Compound & Space group & Case & Method & Remark & Result \\
\hline
tetragonal VIr & - & Li substituting for vanadium (Li(V)), 1/16 substitution & MS1 & - & density of states within about 0.4 eV of the Fermi energy 0.979 states/eV per atom \\
tetragonal VNi2Zn & P4/mmm, tetragonal & (110) surface plane, film 9.0 angstroms in thickness & HISS & doubtful: it includes the strain energy of another functional's geometry & surface formation energy 2.24 J m-2 \\